Relaxed structures from a DFT study of these cases:
- an O vacancy with 2 N in place of 2 O beside it near the interface of amorphous SiO2 on amorphous InGaZnO4 (model 2)
- an O vacancy near the interface of amorphous SiO2 on amorphous InGaZnO4 (model 2)

They can include metastable forms and reference structures, such as a clean host or a free molecule. Learned potentials proposed many of the starting structures, and made any amorphous part.

A periodic cell (Ga20In20N2O147Si35Zn20, charge +6), relaxed in r2SCAN:
244
Lattice="11 0 0 0 11 0 0 0 26.7144" pbc="T T T"
O 4.67 3.017 0.104
O 1.16 6.827 0.066
O 3.708 8.848 0.137
Zn 8.921 1.191 0.17
In 10.798 8.901 0.196
O 6.922 1.324 0.37
Zn 10.856 3.37 0.511
O 7.189 3.82 0.595
O 6.597 6.765 0.621
O 6.677 9.42 0.66
Ga 2.702 10.206 0.894
O 9.581 10.507 0.888
Zn 2.731 7.419 1.08
Zn 5.823 0.071 1.298
Zn 2.944 1.972 1.614
Zn 0.075 6.005 1.599
O 3.784 6.048 1.73
O 1.512 9.018 1.722
O 9.15 5.434 1.792
O 3.934 0.134 1.88
O 9.631 2.378 1.864
O 0.989 4.218 1.98
O 9.782 7.99 1.959
In 8.199 9.525 2.178
Zn 10.51 0.429 2.323
In 5.65 6.558 2.423
O 1.286 1.164 2.551
In 8.115 3.657 2.663
Ga 8.705 6.754 3.043
In 2.773 4.979 3.146
O 3.446 2.949 3.189
O 7.213 7.922 3.178
O 1.126 6.684 3.342
O 6.334 10.647 3.254
In 0.187 2.833 3.416
O 6.951 5.258 3.427
Ga 1.469 8.498 3.49
O 6.837 2.338 3.641
O 9.024 10.889 3.572
Ga 4.596 10.263 3.836
O 3.279 8.815 4.005
Zn 2.384 1.495 4.339
Zn 5.038 2.492 4.283
O 9.786 4.008 4.309
O 4.638 6.343 4.323
Ga 7.522 0.85 4.481
O 0.659 9.566 4.723
O 4.011 0.691 4.849
O 9.329 6.818 4.778
O 1.943 4.664 5.031
In 0.079 5.648 4.962
Zn 7.108 8.559 5.016
Ga 6.113 5.29 5.135
O 0.767 1.879 5.227
Ga 4.231 7.802 5.376
Zn 9.94 10.65 5.401
O 5.305 9.331 5.453
O 8.931 1.363 5.693
O 4.835 3.95 5.657
O 6.74 6.881 6.047
O 8.304 9.63 6.014
O 7.562 4.467 6.107
O 6.415 1.121 6.232
Ga 1.547 10.097 6.191
In 9.375 3.271 6.401
Ga 3.08 4.102 6.404
Ga 8.509 6.169 6.436
N 0.764 7.481 6.682
O 10.159 5.233 6.815
In 4.815 10.973 6.847
O 2.799 2.351 6.953
O 0.228 10.979 7.022
Zn 6.366 3.177 7.13
O 4.117 7.127 7.054
Ga 1.011 1.729 7.213
O 2.972 9.878 7.235
Zn 8.05 0.774 7.41
N 0.415 8.061 7.546
Ga 8.12 8.991 7.719
O 2.282 5.04 7.843
O 8.815 7.319 7.917
O 10.862 2.934 7.956
Zn 5.978 6.989 7.952
O 8.038 2.61 8.1
O 5.098 3.68 8.435
Zn 0.386 4.755 8.491
Ga 3.186 6.472 8.471
O 6.433 8.794 8.555
Zn 3.61 2.418 8.729
O 8.634 10.461 8.665
O 4.522 0.553 8.859
O 7.088 5.624 8.876
O 1.606 1.165 9.078
In 2.73 10.387 9.335
O 10.735 6.369 9.434
Ga 8.771 6.151 9.562
O 4.563 6.264 9.689
O 2.494 7.663 9.748
Ga 8.55 2.816 9.828
Ga 5.705 4.751 9.778
Zn 10.15 10.508 9.784
Ga 0.567 2.059 10.332
Ga 0.726 7.591 10.332
O 0.758 9.529 10.343
O 9.772 1.471 10.357
O 9.166 4.451 10.371
In 7.023 8.861 10.547
O 3.801 2.833 10.607
O 1.015 3.861 10.607
In 5.087 1.212 11.004
O 7.21 2.144 10.997
O 8.19 7.127 11.11
Ga 3.807 7.143 11.253
O 8.983 9.685 11.303
O 3.549 10.68 11.3
Ga 2.685 3.935 11.509
O 5.936 4.701 11.578
O 6.344 10.548 11.591
Zn 10.582 4.801 11.715
O 5.511 7.853 11.85
In 8.256 0.558 11.93
O 0.942 1.257 11.937
O 0.165 6.853 12.01
O 2.99 5.715 12.089
In 1.658 10.323 12.231
O 2.913 8.427 12.481
In 9.579 8.189 12.617
Zn 6.704 3.257 12.654
In 6.819 6.183 12.695
In 4.729 9.562 12.893
O 5.397 1.925 13.042
O 2.468 3.461 13.248
O 10.37 3.801 13.422
Zn 1.533 7.304 13.364
O 7.83 4.449 13.631
O 0.331 9.032 13.608
O 9.291 0.623 13.658
In 0.837 2.188 13.794
O 8.361 7.039 13.869
O 1.707 0.085 14.196
In 3.317 5.028 14.231
O 5.175 6.084 14.224
O 5.325 10.681 14.42
Si 5.179 1.28 14.548
Si 9.163 4.065 14.525
O 8.647 9.298 14.647
Si 0.812 9.971 14.941
Si 9.132 10.809 15.05
O 3.725 1.693 15.091
O 2.055 6.54 15.069
O 8.804 2.704 15.314
Si 8.11 7.888 15.26
O 6.268 2.021 15.504
O 6.532 7.967 15.485
O 4.015 8.128 15.491
Si 5.228 7.057 15.558
O 1.31 2.766 15.653
O 9.639 5.111 15.676
O 10.592 10.657 15.709
O 1.576 9.002 15.941
Si 2.81 2.525 16.116
Si 2.551 7.747 16.112
O 8.127 0.351 16.155
Si 7.718 1.909 16.224
O 3.622 4.036 16.163
O 8.826 7.333 16.567
O 5.059 6.109 16.837
Si 9.239 5.828 17.095
Si 4.498 4.705 17.424
O 2.865 1.885 17.565
O 7.822 2.404 17.742
O 2.666 7.396 17.654
O 5.722 3.792 17.843
O 8.004 5.051 17.791
O 10.39 6.03 18.195
Si 7.237 3.755 18.409
O 0.568 0.688 18.458
O 3.509 4.839 18.66
Si 1.847 1.671 18.792
Si 2.551 7.798 19.238
O 1.27 3.091 19.288
O 9.779 9.656 19.352
O 2.928 9.344 19.477
Si 10.781 6.424 19.734
O 1.062 7.397 19.683
Si 10.755 10.937 19.653
O 2.813 0.981 19.894
O 7.264 3.669 20.016
O 3.571 6.941 20.14
Si 3.712 5.341 20.201
O 9.824 0.997 20.481
O 9.649 7.296 20.509
Si 2.508 10.521 20.511
O 0.059 5.047 20.558
Si 1.179 3.88 20.69
O 5.17 5.031 20.745
Si 9.239 8.849 20.69
O 0.912 10.425 20.685
O 2.585 4.594 21.074
O 7.654 8.888 21.092
Si 6.47 4.284 21.293
O 0.922 2.737 21.825
Si 9.346 0.427 21.923
O 9.787 9.815 21.949
O 7.417 5.372 22.008
O 3.199 10.449 21.951
O 7.732 0.367 22.114
O 5.971 3.152 22.353
Si 7.213 9.828 22.356
O 5.625 9.698 22.485
Si 4.359 10.509 23.031
O 10.029 1.34 23.076
Si 0.449 2.102 23.206
Si 8.239 5.686 23.34
O 9.553 4.708 23.37
O 8.931 7.165 23.393
O 4.848 0.987 23.46
Si 5.339 2.501 23.661
O 7.839 9.464 23.843
O 1.392 1.059 24.078
O 0.498 3.316 24.295
O 3.984 3.257 24.257
O 0.825 5.88 24.329
Si 8.927 8.416 24.401
O 3.771 9.77 24.375
Si 10.711 4.699 24.454
O 7.358 5.438 24.659
O 6.416 2.625 24.898
O 10.357 8.91 24.947
O 3.068 7.199 24.966
O 5.591 8.087 25.261
Si 4.027 8.476 25.264
Si 1.935 6.152 25.444
Si 1.177 1.123 25.674
Si 3.431 3.365 25.747
O 8.23 7.878 25.855
O 10.145 4.744 26.017
O 2.649 4.764 25.971
O 10.759 1.684 26.239
O 2.387 2.157 26.33
Si 6.707 8.112 26.412
O 1.453 10.688 26.395
Si 6.296 2.733 26.498
In 8.17 5.5 26.494

A periodic cell (Ga20In20N2O147Si35Zn20, charge +4, net moment 2 μB), relaxed in r2SCAN:
244
Lattice="11 0 0 0 11 0 0 0 26.7144" pbc="T T T"
O 4.642 3.065 0.072
O 1.148 6.834 0.11
O 3.622 8.893 0.144
Zn 8.832 1.265 0.184
O 6.825 1.326 0.33
In 10.7 8.992 0.296
Zn 10.833 3.329 0.618
O 7.172 3.817 0.611
O 6.622 6.779 0.679
O 6.596 9.427 0.72
Ga 2.611 10.24 0.908
O 9.478 10.597 0.944
Zn 2.655 7.504 1.178
Zn 5.724 0.097 1.278
Zn 0.104 5.902 1.587
Zn 2.878 2 1.688
O 3.821 6.155 1.67
O 3.85 0.223 1.79
O 9.516 2.398 1.798
O 9.172 5.472 1.838
O 1.403 9.089 1.777
O 1.038 4.143 1.987
O 9.658 8.094 2.003
In 8.113 9.599 2.255
Zn 10.325 0.656 2.387
In 5.637 6.624 2.482
O 1.206 1.157 2.648
In 8.188 3.677 2.786
O 3.574 3.129 3.004
In 2.856 5.057 3.103
Ga 8.689 6.817 3.068
O 1.139 6.665 3.205
O 7.163 7.963 3.263
O 6.266 10.676 3.272
O 6.968 5.295 3.443
Ga 1.473 8.48 3.567
O 6.801 2.379 3.683
In 0.612 2.92 3.732
O 3.356 8.724 3.697
O 8.959 10.948 3.654
Ga 4.57 10.18 3.853
Zn 4.917 2.458 4.176
O 9.934 3.945 4.332
O 4.558 6.264 4.347
Zn 1.928 0.469 4.394
Ga 7.44 0.883 4.532
O 3.826 0.657 4.699
O 9.393 6.826 4.772
O 0.853 9.747 4.795
O 1.866 4.371 4.915
In 0.196 5.767 5.022
Ga 6.101 5.274 5.142
Zn 6.92 8.601 5.112
O 0.658 1.542 5.395
Ga 3.942 7.705 5.398
O 5.077 9.278 5.499
Zn 9.921 10.773 5.463
O 4.837 3.889 5.665
O 8.817 1.375 5.783
N 1.859 7.249 5.767
O 6.781 6.853 6.025
O 8.22 9.658 6.031
O 7.591 4.46 6.082
O 6.284 1.116 6.22
Ga 3.068 3.958 6.343
In 9.414 3.263 6.403
Ga 8.551 6.191 6.4
In 4.531 0.158 6.749
Ga 1.174 9.518 6.671
O 10.185 5.239 6.807
N 1.427 7.632 6.902
O 2.853 2.213 6.98
Zn 6.378 3.174 7.08
O 4.259 7.048 7.101
Ga 1.036 1.569 7.279
O 2.81 10.064 7.3
O -0.001 10.754 7.321
Zn 7.877 0.758 7.453
Ga 8.065 8.992 7.727
O 2.347 4.923 7.791
O 10.94 2.909 7.914
Zn 6.012 6.931 7.931
O 8.831 7.337 7.906
O 8.051 2.617 8.087
Zn 0.426 4.783 8.387
Ga 3.132 6.474 8.392
O 5.212 3.561 8.507
O 6.422 8.706 8.599
Zn 3.631 2.457 8.754
O 8.469 10.468 8.755
O 4.552 0.581 8.875
O 7.096 5.617 8.909
O 1.566 1.109 9.121
O 10.76 6.356 9.399
In 2.817 10.382 9.371
Zn 10.292 10.607 9.352
Ga 8.799 6.155 9.533
O 4.447 6.119 9.712
Ga 8.561 2.837 9.8
Ga 5.71 4.737 9.793
O 2.522 7.657 9.751
O 9.796 1.468 10.267
Ga 0.574 2.085 10.344
Ga 0.728 7.616 10.253
O 0.759 9.54 10.262
O 9.189 4.454 10.367
In 7.084 8.86 10.536
O 3.786 2.823 10.634
O 1.042 3.867 10.642
In 5.149 1.232 10.963
O 7.261 2.143 10.999
O 8.215 7.083 11.121
Ga 3.81 7.123 11.212
O 9.027 9.623 11.272
O 3.561 10.73 11.332
Ga 2.709 3.957 11.528
O 5.945 4.677 11.604
O 6.376 10.55 11.564
Zn 10.606 4.832 11.688
In 8.371 0.512 11.789
O 5.519 7.837 11.819
O 0.893 1.256 11.951
O 0.191 6.859 11.967
O 2.984 5.738 12.144
In 1.633 10.316 12.178
O 2.929 8.447 12.449
In 9.598 8.159 12.589
Zn 6.763 3.234 12.651
In 6.838 6.182 12.668
In 4.755 9.586 12.827
O 5.415 1.933 13.033
O 2.516 3.458 13.272
Zn 1.578 7.288 13.302
O 10.409 3.822 13.429
O 9.222 0.649 13.626
O 7.86 4.449 13.644
O 0.346 9.031 13.585
In 0.878 2.196 13.79
O 8.359 7.05 13.877
O 1.757 0.074 14.157
In 3.355 5.048 14.229
O 5.207 6.104 14.243
O 5.34 10.672 14.398
Si 5.215 1.27 14.526
Si 9.197 4.073 14.525
O 8.673 9.306 14.665
Si 0.836 9.981 14.897
Si 9.14 10.832 15.011
O 3.772 1.683 15.114
O 2.07 6.557 15.052
O 8.848 2.724 15.343
Si 8.123 7.903 15.262
O 6.307 2.01 15.492
O 6.55 7.99 15.526
O 4.026 8.145 15.51
Si 5.245 7.082 15.568
O 10.623 10.71 15.637
O 1.341 2.74 15.664
O 9.669 5.123 15.683
O 1.572 9.018 15.932
Si 2.848 2.523 16.114
Si 2.55 7.763 16.094
O 8.178 0.364 16.167
Si 7.75 1.916 16.224
O 3.645 4.044 16.165
O 8.839 7.34 16.572
O 5.071 6.128 16.85
Si 9.256 5.839 17.094
Si 4.512 4.721 17.422
O 2.899 1.909 17.579
O 2.65 7.41 17.642
O 7.824 2.411 17.751
O 8.026 5.055 17.799
O 5.734 3.811 17.855
O 10.399 6.046 18.205
Si 7.25 3.765 18.419
O 0.591 0.706 18.457
O 3.522 4.854 18.659
Si 1.869 1.692 18.794
Si 2.553 7.819 19.221
O 1.288 3.11 19.292
O 9.797 9.67 19.351
O 2.932 9.365 19.462
Si 10.771 10.955 19.648
Si 10.792 6.443 19.741
O 1.07 7.42 19.688
O 2.828 0.999 19.901
O 7.271 3.697 20.032
O 3.579 6.966 20.122
Si 3.728 5.367 20.195
O 9.835 1.02 20.461
O 9.664 7.319 20.52
Si 2.522 10.536 20.512
O 0.077 5.066 20.563
Si 1.197 3.897 20.698
O 5.192 5.078 20.735
Si 9.255 8.874 20.698
O 0.926 10.443 20.681
O 2.604 4.618 21.071
O 7.671 8.91 21.094
Si 6.468 4.307 21.313
O 0.94 2.753 21.823
Si 9.35 0.463 21.908
O 9.802 9.854 21.941
O 3.216 10.447 21.945
O 7.735 0.393 22.083
O 7.409 5.378 22.059
O 5.921 3.173 22.344
Si 7.225 9.854 22.359
O 5.637 9.715 22.478
O 10.015 1.396 23.049
Si 4.368 10.516 23.042
Si 0.445 2.138 23.212
O 4.853 0.998 23.45
O 9.538 4.741 23.423
Si 8.226 5.717 23.398
O 8.902 7.206 23.425
Si 5.304 2.526 23.671
O 7.854 9.516 23.84
O 1.36 1.078 24.08
O 3.927 3.247 24.247
O 0.503 3.358 24.281
O 0.788 5.917 24.377
O 3.777 9.775 24.372
Si 10.697 4.72 24.513
Si 8.904 8.451 24.453
O 7.355 5.483 24.719
O 6.389 2.68 24.886
O 3.03 7.228 24.964
O 10.329 8.933 25.017
O 5.546 8.088 25.325
Si 3.984 8.495 25.302
Si 1.912 6.186 25.488
Si 1.126 1.154 25.682
Si 3.388 3.376 25.752
O 8.182 7.939 25.88
O 2.627 4.785 25.964
O 10.138 4.728 26.07
O 10.703 1.721 26.207
O 2.34 2.176 26.331
O 1.373 10.715 26.397
Si 6.255 2.77 26.5
Si 6.672 8.124 26.471
In 8.161 5.489 26.57

A periodic cell (Ga20In20N2O147Si35Zn20, charge +5, net moment 1 μB), relaxed in r2SCAN:
244
Lattice="11 0 0 0 11 0 0 0 26.7144" pbc="T T T"
O 4.655 3.058 0.078
O 1.143 6.844 0.115
O 3.661 8.909 0.138
Zn 8.861 1.256 0.159
O 6.856 1.332 0.327
In 10.73 8.98 0.27
Zn 10.834 3.361 0.611
O 7.18 3.824 0.603
O 6.62 6.778 0.656
O 6.628 9.427 0.701
Ga 2.644 10.25 0.902
O 9.506 10.58 0.926
Zn 2.683 7.51 1.123
Zn 5.758 0.094 1.262
Zn 0.086 5.969 1.617
Zn 2.914 2 1.668
O 3.792 6.162 1.7
O 3.886 0.193 1.836
O 9.54 2.398 1.801
O 9.16 5.466 1.832
O 1.466 9.075 1.787
O 0.999 4.205 2.016
O 9.71 8.067 2.007
In 8.146 9.588 2.231
Zn 10.346 0.645 2.358
In 5.64 6.595 2.449
O 1.228 1.153 2.619
In 8.159 3.663 2.736
O 3.548 3.14 2.998
In 2.815 5.068 3.126
Ga 8.674 6.801 3.054
O 7.167 7.96 3.229
O 1.121 6.693 3.35
O 6.301 10.686 3.25
O 6.946 5.279 3.429
Ga 1.489 8.505 3.566
O 8.977 10.949 3.635
O 6.787 2.38 3.665
In 0.575 2.899 3.693
Ga 4.606 10.226 3.847
O 3.349 8.747 3.88
Zn 4.907 2.474 4.157
O 9.884 3.893 4.333
O 4.564 6.291 4.343
Zn 1.955 0.514 4.371
Ga 7.446 0.89 4.506
O 3.842 0.671 4.716
O 9.309 6.789 4.784
O 0.88 9.769 4.798
O 1.823 4.362 4.916
In 0.053 5.634 4.995
Ga 6.078 5.256 5.123
Zn 7.049 8.59 5.078
O 0.649 1.543 5.368
Ga 4.185 7.788 5.391
Zn 9.938 10.808 5.447
O 5.227 9.352 5.49
O 4.793 3.895 5.629
O 8.799 1.369 5.778
O 6.702 6.863 6.035
O 8.294 9.651 6.033
O 7.532 4.449 6.081
N 1.363 7.167 6.119
O 6.286 1.143 6.221
Ga 3.038 3.943 6.326
In 9.35 3.246 6.434
Ga 8.474 6.167 6.439
Ga 1.216 9.687 6.66
In 4.552 0.17 6.764
O 10.094 5.201 6.837
N 0.807 7.787 6.941
O 2.836 2.205 6.966
Zn 6.329 3.152 7.077
O 4.125 7.122 7.078
Ga 1.014 1.608 7.28
O 2.876 9.966 7.319
O 0.018 10.856 7.347
Zn 7.87 0.75 7.456
Ga 8.065 8.992 7.724
O 2.305 4.93 7.766
O 10.906 2.913 7.927
O 8.804 7.334 7.905
Zn 5.964 6.949 7.959
O 8.004 2.606 8.108
O 5.12 3.65 8.438
Zn 0.381 4.768 8.418
Ga 3.192 6.367 8.44
O 6.408 8.721 8.586
Zn 3.607 2.449 8.765
O 8.465 10.463 8.751
O 4.56 0.596 8.874
O 7.113 5.592 8.863
O 1.63 1.167 9.124
O 10.742 6.36 9.389
In 2.822 10.411 9.386
Zn 10.254 10.569 9.442
Ga 8.791 6.15 9.532
O 4.559 6.183 9.683
O 2.501 7.556 9.724
Ga 8.566 2.825 9.812
Ga 5.743 4.713 9.776
O 0.801 9.531 10.247
O 9.804 1.46 10.276
Ga 0.729 7.594 10.261
Ga 0.579 2.079 10.351
O 9.198 4.447 10.361
In 7.085 8.869 10.528
O 3.836 2.846 10.635
O 1.049 3.865 10.632
In 5.156 1.226 10.995
O 7.266 2.135 11.011
O 8.21 7.098 11.103
Ga 3.823 7.122 11.215
O 9.065 9.641 11.246
O 3.579 10.723 11.341
Ga 2.714 3.937 11.532
O 5.982 4.672 11.578
O 6.395 10.543 11.583
Zn 10.606 4.816 11.701
In 8.372 0.513 11.824
O 5.526 7.841 11.821
O 0.914 1.25 11.95
O 0.193 6.852 11.966
O 3.022 5.716 12.117
In 1.646 10.312 12.192
O 2.929 8.434 12.426
In 9.605 8.169 12.584
Zn 6.763 3.236 12.665
In 6.845 6.18 12.669
In 4.762 9.565 12.854
O 5.418 1.935 13.044
O 2.497 3.456 13.271
Zn 1.575 7.288 13.309
O 10.404 3.81 13.425
O 9.275 0.639 13.632
O 7.862 4.454 13.642
O 0.357 9.027 13.583
In 0.865 2.184 13.8
O 8.379 7.046 13.86
O 1.751 0.073 14.165
In 3.356 5.034 14.23
O 5.213 6.087 14.225
O 5.338 10.672 14.405
Si 5.209 1.27 14.539
Si 9.196 4.07 14.527
O 8.675 9.304 14.644
Si 0.841 9.971 14.908
O 2.077 6.548 15.044
Si 9.153 10.822 15.02
O 3.762 1.685 15.109
Si 8.134 7.897 15.248
O 8.839 2.715 15.329
O 6.301 2.007 15.501
O 6.557 7.978 15.491
O 4.036 8.13 15.482
Si 5.255 7.066 15.551
O 1.335 2.741 15.667
O 9.671 5.116 15.682
O 10.625 10.681 15.661
O 1.589 9.006 15.926
Si 2.841 2.522 16.119
Si 2.566 7.752 16.089
O 8.175 0.357 16.157
Si 7.749 1.91 16.224
O 3.643 4.041 16.163
O 8.844 7.337 16.559
O 5.08 6.118 16.833
Si 9.256 5.836 17.093
Si 4.517 4.716 17.42
O 2.898 1.907 17.58
O 2.675 7.404 17.635
O 7.834 2.408 17.747
O 5.737 3.801 17.847
O 8.022 5.054 17.789
O 10.397 6.042 18.204
Si 7.253 3.761 18.413
O 0.589 0.709 18.458
O 3.528 4.857 18.655
Si 1.868 1.693 18.797
Si 2.561 7.819 19.214
O 1.29 3.112 19.295
O 2.938 9.366 19.449
O 9.792 9.677 19.353
Si 10.797 6.446 19.738
O 1.074 7.423 19.667
Si 10.773 10.956 19.65
O 2.827 0.999 19.903
O 7.274 3.69 20.024
O 3.58 6.968 20.123
Si 3.734 5.369 20.192
O 9.845 1.022 20.473
O 9.672 7.321 20.519
Si 2.525 10.531 20.503
O 0.088 5.074 20.565
Si 1.205 3.902 20.698
O 5.2 5.083 20.728
Si 9.258 8.874 20.698
O 0.929 10.434 20.677
O 2.615 4.616 21.071
O 7.675 8.91 21.101
Si 6.475 4.309 21.301
O 0.948 2.76 21.83
Si 9.361 0.459 21.917
O 9.807 9.849 21.948
O 3.221 10.439 21.937
O 7.425 5.378 22.039
O 7.746 0.394 22.101
O 5.928 3.181 22.341
Si 7.233 9.855 22.363
O 5.645 9.722 22.489
Si 4.37 10.522 23.032
O 10.032 1.386 23.063
Si 0.459 2.136 23.214
O 4.842 1.008 23.447
O 9.546 4.731 23.416
Si 8.237 5.712 23.378
O 8.924 7.196 23.417
Si 5.307 2.532 23.661
O 7.86 9.505 23.847
O 1.379 1.08 24.089
O 3.939 3.262 24.252
O 0.513 3.353 24.293
O 0.798 5.915 24.377
Si 8.923 8.444 24.437
O 3.776 9.781 24.366
Si 10.705 4.716 24.503
O 7.355 5.481 24.695
O 6.396 2.676 24.88
O 3.038 7.229 24.992
O 10.349 8.929 25
O 5.563 8.095 25.305
Si 4.003 8.502 25.287
Si 1.915 6.181 25.49
Si 1.142 1.156 25.687
Si 3.401 3.381 25.755
O 8.208 7.923 25.875
O 2.63 4.785 25.983
O 10.142 4.737 26.062
O 10.725 1.725 26.226
O 2.36 2.172 26.344
Si 6.691 8.125 26.448
O 1.388 10.715 26.411
Si 6.269 2.768 26.489
In 8.168 5.495 26.537

A periodic cell (Ga20In20N2O147Si35Zn20, charge +3, net moment 1 μB), relaxed in r2SCAN:
244
Lattice="11 0 0 0 11 0 0 0 26.7144" pbc="T T T"
O 4.655 3.05 0.068
O 1.162 6.834 0.146
Zn 8.84 1.223 0.2
O 3.586 8.881 0.19
O 6.825 1.294 0.32
In 10.73 8.938 0.351
Zn 10.84 3.291 0.613
O 7.187 3.785 0.608
O 6.636 6.749 0.671
O 6.601 9.402 0.74
Ga 2.579 10.205 1.018
O 9.497 10.561 0.954
Zn 5.725 0.074 1.291
Zn 2.628 7.513 1.328
Zn 0.129 5.85 1.606
O 3.842 6.131 1.634
Zn 2.877 1.982 1.708
O 3.86 0.215 1.811
O 9.526 2.356 1.79
O 9.203 5.425 1.834
O 1.367 9.076 1.897
O 1.07 4.072 1.96
O 9.621 8.041 1.989
In 8.125 9.567 2.269
Zn 10.353 0.618 2.394
In 5.654 6.599 2.467
O 1.222 1.139 2.678
In 8.23 3.64 2.811
O 3.634 3.11 2.988
In 2.889 5.022 3.074
O 1.194 6.597 3.15
Ga 8.695 6.762 3.083
O 7.173 7.935 3.27
O 6.278 10.659 3.287
O 7.04 5.292 3.439
O 3.425 8.69 3.569
O 8.964 10.936 3.649
O 6.822 2.365 3.705
In 0.622 2.916 3.738
Ga 1.521 8.407 3.782
Ga 4.569 10.159 3.841
Zn 4.934 2.43 4.2
O 9.936 3.914 4.334
O 4.613 6.194 4.3
Zn 1.926 0.473 4.45
Ga 7.451 0.854 4.539
O 3.834 0.637 4.707
O 9.468 6.796 4.763
O 1.904 4.337 4.895
O 0.81 9.822 4.855
Ga 6.144 5.252 5.135
In 0.317 5.802 5.066
Zn 6.894 8.589 5.104
Ga 3.945 7.619 5.34
O 0.655 1.58 5.431
Zn 9.951 10.755 5.446
O 5.046 9.237 5.492
N 1.95 7.356 5.563
O 4.877 3.868 5.686
O 8.832 1.34 5.797
O 6.835 6.833 6.005
O 8.229 9.631 6.013
O 7.631 4.441 6.09
O 6.293 1.077 6.225
Ga 3.094 3.966 6.349
In 9.459 3.231 6.398
Ga 8.602 6.167 6.368
Ga 1.137 9.481 6.726
In 4.537 0.123 6.751
O 10.238 5.216 6.799
N 1.63 7.659 6.871
O 2.865 2.219 6.98
O 4.319 6.926 7.014
Zn 6.394 3.173 7.09
Ga 1.058 1.555 7.303
O 2.775 10.134 7.31
O 10.995 10.768 7.381
Zn 7.88 0.734 7.455
Ga 8.054 8.957 7.696
O 2.332 4.939 7.757
Zn 6.004 6.898 7.905
O 8.839 7.308 7.895
O 10.948 2.884 7.98
O 8.067 2.597 8.076
Ga 2.98 6.635 8.205
Zn 0.448 4.775 8.404
O 5.247 3.494 8.549
O 6.406 8.683 8.563
Zn 3.62 2.442 8.755
O 8.431 10.422 8.766
O 4.562 0.562 8.89
O 7.054 5.628 8.943
O 1.611 1.13 9.148
Zn 10.26 10.627 9.343
O 10.777 6.38 9.399
In 2.818 10.359 9.382
Ga 8.779 6.169 9.518
O 4.314 6.126 9.63
O 2.516 7.81 9.701
Ga 8.542 2.859 9.789
Ga 5.608 4.779 9.772
Ga 0.721 7.664 10.247
O 9.769 1.478 10.267
Ga 0.55 2.113 10.302
O 9.179 4.478 10.348
O 0.696 9.577 10.306
In 7.086 8.92 10.487
O 3.772 2.863 10.633
O 1.02 3.897 10.625
In 5.138 1.27 10.938
O 7.252 2.184 11.008
O 8.211 7.122 11.1
Ga 3.782 7.152 11.128
O 8.992 9.662 11.303
O 3.538 10.783 11.344
Ga 2.687 4.005 11.501
O 6.362 10.589 11.546
O 5.872 4.735 11.594
Zn 10.598 4.876 11.662
In 8.359 0.556 11.806
O 5.494 7.871 11.755
O 0.865 1.307 11.936
O 0.179 6.888 11.961
O 2.956 5.791 12.117
In 1.603 10.366 12.174
O 2.909 8.486 12.421
Zn 6.714 3.294 12.62
In 6.812 6.237 12.619
In 9.587 8.182 12.577
In 4.736 9.615 12.778
O 5.402 1.964 13.025
O 2.486 3.512 13.254
Zn 1.581 7.322 13.276
O 10.373 3.863 13.412
O 9.236 0.673 13.639
O 7.824 4.5 13.617
O 0.326 9.047 13.597
In 0.846 2.244 13.765
O 8.327 7.086 13.865
O 1.707 0.113 14.155
In 3.35 5.089 14.198
O 5.195 6.147 14.234
O 5.304 10.691 14.372
Si 5.185 1.288 14.507
Si 9.155 4.111 14.497
O 8.639 9.338 14.67
Si 0.813 10.001 14.898
O 2.063 6.589 15.038
Si 9.13 10.853 15.02
O 3.739 1.708 15.085
O 8.79 2.761 15.307
Si 8.108 7.928 15.257
O 6.263 2.016 15.501
O 4.019 8.172 15.529
Si 5.232 7.105 15.57
O 6.542 8.005 15.56
O 1.311 2.764 15.65
O 9.634 5.139 15.676
O 10.6 10.703 15.667
O 1.575 9.053 15.932
Si 2.818 2.543 16.093
Si 2.537 7.787 16.087
O 8.164 0.399 16.167
Si 7.718 1.945 16.208
O 3.62 4.063 16.152
O 8.845 7.366 16.56
O 5.048 6.139 16.844
Si 9.236 5.86 17.086
Si 4.49 4.73 17.41
O 2.878 1.914 17.554
O 2.621 7.411 17.634
O 7.815 2.447 17.733
O 5.717 3.825 17.843
O 7.998 5.093 17.799
O 10.38 6.045 18.204
Si 7.232 3.792 18.411
O 0.595 0.691 18.465
O 3.513 4.851 18.66
Si 1.875 1.679 18.787
Si 2.54 7.81 19.215
O 1.295 3.092 19.301
O 9.813 9.655 19.369
O 2.92 9.355 19.459
Si 10.783 6.427 19.743
O 1.063 7.402 19.694
Si 10.78 10.946 19.664
O 2.85 0.982 19.88
O 7.253 3.71 20.023
O 3.574 6.963 20.112
Si 3.724 5.364 20.196
O 9.838 1.009 20.47
O 9.663 7.305 20.53
Si 2.538 10.529 20.515
O 0.073 5.044 20.554
Si 1.198 3.88 20.706
O 5.187 5.087 20.749
Si 9.264 8.862 20.717
O 0.942 10.453 20.7
O 2.6 4.615 21.072
O 7.681 8.905 21.117
Si 6.465 4.309 21.322
O 0.955 2.731 21.83
Si 9.362 0.453 21.923
O 3.246 10.429 21.941
O 9.819 9.846 21.951
O 7.747 0.384 22.098
O 7.422 5.364 22.069
O 5.914 3.169 22.343
Si 7.24 9.846 22.389
O 5.654 9.7 22.519
O 10.033 1.386 23.057
Si 4.374 10.498 23.068
Si 0.468 2.121 23.231
O 4.853 0.99 23.446
O 9.574 4.747 23.414
Si 8.249 5.707 23.407
O 8.906 7.206 23.43
Si 5.303 2.518 23.677
O 7.889 9.52 23.859
O 1.375 1.053 24.096
O 3.928 3.238 24.253
O 0.53 3.353 24.278
O 0.806 5.914 24.409
O 3.77 9.771 24.396
Si 10.721 4.712 24.521
Si 8.923 8.437 24.48
O 7.386 5.457 24.726
O 6.396 2.662 24.882
O 3.031 7.228 24.98
O 10.345 8.897 25.059
O 5.529 8.097 25.356
Si 3.963 8.499 25.355
Si 1.926 6.188 25.53
Si 1.144 1.118 25.706
Si 3.392 3.364 25.765
O 8.174 7.921 25.88
O 2.637 4.774 25.978
O 10.147 4.695 26.066
O 10.711 1.69 26.193
O 2.348 2.161 26.337
O 1.393 10.695 26.445
Si 6.266 2.745 26.501
Si 6.672 8.107 26.483
In 8.18 5.462 26.588
